Calculated properties

TiCo4Ge6, (100) film, about 9 Å thick (on the ordered crystal's own axes) by PBEsol -> magnetic moment 0.10 μB per atom